DFT results

Calculations on Ag2 Au2 Sn1 in #15 with TASK yield a N(E) within ~0.2 eV of EF of 0.253 states/eV per atom.